Computed values

reaction Ru(CH2CHCH2)2(cod)* → Ru(CH2CHCH2)2* + cod* on Ru(0001) precovered with 7.5 NH per nm², 1.59 nm² cell, cod: 1,5-cyclooctadiene
functional: optB88-vdW//rev-vdW-DF2
remark: the same calculation in rev-vdW-DF2 missed its lab check on clean surfaces' barriers; the layer has a lower arrangement that the search missed; it binds differently on the clean surface; the clean surface's value is doubtful
difference in gas-referenced transition-state energy between the covered and clean surfaces (covered − clean): 1.09 eV